We ran DFT (r2SCAN) on the (2-1-11) facet of Zn2Mn3Cr4GeSe3S5 in P31m and found that its E_surf is 0.49 J/m^2. When the cubic gallium phosphide (110)/rhombohedral calcium cyanamide (01-12) interface is calculated with r2SCAN+rVV10 with HSE06 band edges, the band offset VBM(GaP) − VBM(CaCN2) is 2.20 eV and the band offset CBM(GaP) − CBM(CaCN2) is -0.443 eV. When D019 Ni3In is calculated with DFT (r2SCAN), the mass per unit volume is 9.52 g/cc, the energy relative to competing phases is 51 meV per atom and the DOS at the Fermi level is 0.65 per eV per atom. We ran r2SCAN+rVV10 with HSE06 band edges on the tetragonal tin(IV) fluoride (001)/cubic cesium lead bromide (110) interface, coincidence cell 2 and found that its band offset VBM(SnF4) − VBM(CsPbBr3) is -6.25 eV and its band offset CBM(SnF4) − CBM(CsPbBr3) is -1.72 eV. When B1 lanthanum bismuthide (100)/tetragonal calcium hydride chloride (001) is calculated with r2SCAN+rVV10 (remark: this method failed a lab check: work of separation), the W_sep is 0.263 J/m^2. When the ML MoSSe (Se side down)/titanium ditelluride interface is calculated with r2SCAN+rVV10, the work of adhesion W_adh for rigid separation is 0.277 J/m^2, the height of the monolayer above the substrate surface is 3.63 angstrom, the WF of the contact is 5.03 eV and the vacuum-level shift ΔE_vac upon sheet adsorption is 0.660 eV. When tetragonal Ca4As2O(001)/cubic copper(I) iodide (110) is calculated with r2SCAN+rVV10, the W_sep is 0.681 J/m^2, the shortest film–substrate distance is 2.28 angstrom and the dipole potential step across the interface is -1.10 eV. When Fm-3m LiF(100) on I-42d MgSiAs2(001) is calculated with r2SCAN+rVV10, the W_sep is 0.233 J/m^2, the shortest film–substrate distance is 1.99 angstrom and the dipole potential step across the interface is -1.35 eV.